compound & space group & case & functional & result \\
\hline
BiAs & R-3c & - & r2SCAN+rVV10 & ρ_calc 7.76 g/cc; signed distance to the hull of all other phases (positive above) 99 meV/atom; cohesive energy per atom 2.75 eV per atom; electronic DOS g(E_F) 0.12 per eV per atom \\
monoclinic Pt4Ni4Si8H & Cm & nonmagnetic calculation & r²SCAN & ρ_calc 9.36 g/cc; electronic DOS g(E_F) 0.281 per eV per atom \\